Calculated properties

Q: What does HSE06 give for GaPbIO6 (P312)?
A: The electron effective mass m* is 0.46 m₀.

Q: What does r²SCAN give for Pb2Mg3S4Se (R3m)?
A: The electron effective mass m* is 0.81 m₀.